{"formula": "InCl", "sg": "#221", "xc": "r2SCAN+rVV10", "net magnetic moment [μB per atom]": 0.00}